DFT results

With r2SCAN meta-GGA, we obtain for a single Sr impurity atom in fluorosilicate glass (FSG) (SiOF) with 7% F (charge +1 e, most stable site in each amorphous cell, cell-averaged) (remark: the glass is a bond-switching model) a q_Bader(Sr) of 1.30 e and a spin moment of the whole cell (N↑ − N↓) of 1 μ_B. With r2SCAN+rVV10, we obtain for single Sr adatom on a free-standing h-BN monolayer containing a single N vacancy (as-landed position, atom supplied from below) a q_Bader(Sr) of 0.88 e, a Hirshfeld-partitioned spin magnetization on Sr of 0.80 μ_B, a spin moment of the whole cell (N↑ − N↓) of 1 μ_B, a distance of closest approach between Sr and B atoms of 2.74 angstrom and a distance of closest approach between Sr and N atoms of 2.80 angstrom. With r2SCAN meta-GGA, we obtain for the point defect Y_Ti in antiferrodistortive SrTiO3 (charge -1, atom: Sr with 12 O at 2.60 to 2.99 Å, 3.4 Å from the defect) a ground-state q_Bader(Sr) of 1.62 e and a shift in the QTAIM atomic charge of Sr from its value in the defect-free crystal of -0.01 e. With r2SCAN meta-GGA, we obtain for an extra Sr atom in hydrogenated amorphous silicon nitride (SiN:H) with 20% H (charge +2, mean over cells' lowest sites) (remark: the glass is a bond-switching model; the guest binds to a flaw of the glass in some cells) a q_Bader(Sr) of 1.62 e and a spin moment of the whole cell (N↑ − N↓) of 0 μ_B.